- KTaO3 (Pnma): GGA-PBEsol hole effective mass mh* harmonically averaged over directions 1.533 mₑ